Computed values

According to PBE0@PBE, ZrSSe [P3m1] (in the unit cell of SnSSe) has a computed direct band gap of 2.937 eV.
According to DFT (r2SCAN), MgScGaO₄ [R3m] (ε_biax = -1.5% in the (0001) plane) has a cell volume per atom of 11.1 Å³ per atom.
At the DFT (PBEsol) level, Pb₂SnTiO₆ [P4mm] (ε_biax = -1.5% in the (001) plane) shows an energy relative to the unstrained structure of 4.204 meV/atom and a mean in-plane stress σ∥ (positive = tensile) of -3.160 GPa.
According to DFT (LDA), SnS [Fm3̄m] (in the unit cell of GeS) has an elastic modulus C11 of 354.1 GPa, an elastic modulus C12 of 43.57 GPa and an elastic modulus C44 of -26.77 GPa.